DFT results

formula  symmetry  functional  volume [Å3/atom]
Sr2ZrSe4  P21/c, no. 14  DFT-r2SCAN  28.2